DFT results

orthorhombic Zn2CdO3 (Cmc21) (+3% biaxial strain parallel to (001)) was studied in GGA-PBE, where its longest O–neighbour distance in the first coordination sphere equals 2.291 Å and its (001) out-of-plane strain equals -3.610 %.
A nanosheet of SnMgO2 (in-plane εxx = εyy = -1%) was studied in r²SCAN (remark: doubtful), where its longest O–neighbour distance in the first coordination sphere equals 2.816 Å.
Within GGA-PBEsol, BaTiO3 (Amm2) (+1% biaxial strain in the (100) plane) is found to have a longest O–neighbour distance in the first coordination sphere of 1.978 Å and a (100) out-of-plane strain of -0.660 %.
orthorhombic GeSiO4 (Cmmm) (-1.5% biaxial strain parallel to (001)) was studied in GGA-PBE, where its longest O–neighbour distance in the first coordination sphere equals 1.917 Å and its (001) out-of-plane strain equals 0.908 %.
monoclinic WMoO6 (Pm) (+1.5% biaxial strain parallel to (001)) was studied in rVV10, where its longest O–neighbour distance in the first coordination sphere equals 1.992 Å and its (001) out-of-plane strain equals -2.135 %.
Within GGA-PBE, orthorhombic ScTaO4 (Cmc21) (+1.6% biaxial strain parallel to (100)) is found to have a longest O–neighbour distance in the first coordination sphere of 2.279 Å and a (100) out-of-plane strain of -1.037 %.
orthorhombic SnGeSi2O8 (Imm2) (+2% biaxial strain parallel to (001)) was studied in GGA-PBEsol, where its longest O–neighbour distance in the first coordination sphere equals 2.049 Å and its (001) out-of-plane strain equals -1.050 %.
Within GGA-PBEsol, monoclinic LaTa3O9 (C2/m) (-1% axial strain in the [010] direction) is found to have a longest O–neighbour distance in the first coordination sphere of 2.126 Å and a ⟨ε⊥⟩ of 0.333 %.
Within r²SCAN, orthorhombic LiMnO2 (+1.5% biaxial strain parallel to (010)) is found to have a longest O–neighbour distance in the first coordination sphere of 2.255 Å and a (010) out-of-plane strain of -1.481 %.
Within r²SCAN, orthorhombic Sr2OCl2 (Cmmm) (at a pressure of 1.5 GPa) is found to have a longest O–neighbour distance in the first coordination sphere of 2.396 Å and a ΔV/V of -3.203 %.
monoclinic Ti3VO6 (Pm) (-2% axial strain in the [010] direction) was studied in GGA-PBEsol, where its longest O–neighbour distance in the first coordination sphere equals 2.146 Å and its ⟨ε⊥⟩ equals 0.564 %.
Within GGA-PBEsol, HfTi3O8 (Cmmm) (+0.75% biaxial strain in the (010) plane) is found to have a longest O–neighbour distance in the first coordination sphere of 2.067 Å and a (010) out-of-plane strain of -0.247 %.
orthorhombic SnWO5 (Pmn21) (-2.4% axial strain in the [001] direction) was studied in GGA-PBEsol, where its longest O–neighbour distance in the first coordination sphere equals 2.057 Å and its ⟨ε⊥⟩ equals 0.663 %.
Within GGA-PBE, monoclinic ZrO2 (P21/c) (+1.5% biaxial strain parallel to (001)) is found to have a longest O–neighbour distance in the first coordination sphere of 2.323 Å and a (001) out-of-plane strain of -1.294 %.
Within GGA-PBE, monoclinic CdZn5O6 (Cm) (-2% axial strain in the [100] direction) is found to have a longest O–neighbour distance in the first coordination sphere of 2.204 Å and a ⟨ε⊥⟩ of 0.715 %.
perovskite-type RbNbO3 (Amm2) was studied in GGA-PBEsol, where its longest O–neighbour distance in the first coordination sphere equals 2.005 Å.